Simulation summary

Within r2SCAN, an O atom (bonded to 1 In, 1 Ga and 1 Zn; 3.32 Å from the defect) at interstitial H (charge -1; as a hydroxyl; nearest metals Zn at 2.4 Å, Ga at 2.5 Å, Ga at 2.5 Å, In at 2.7 Å and Zn at 3.2 Å) in amorphous form of InGaZnO$_4$ (remark: such values missed their lab check; a learned potential made the glass; metals trap two of the electrons, and in HSE06 such forms are almost never as stable as charge +1; includes a lasting rearrangement of the glass) is found to have an electric quadrupole coupling constant C_Q of the O-17 nucleus of 4.66 MHz and a quadrupolar asymmetry parameter η$_Q$ of 0.30.